## Co2 Ge1 Ru2 Si1 Zn2 in P-4m2
DFT (LDA) results
remark: doubtful
density of states within about 0.2 eV of the Fermi level: 0.404 states/eV per atom

## HfCrSb2 in P-3m1
PW91 results
remark: not the ground state
density of states within about 0.2 eV of the Fermi level: 0.606 states/eV per atom
mean Fermi velocity: 3.969 10⁵ m/s
spin polarisation near the Fermi level: 32.16 %
largest spin moment on one atom: 3.450 μB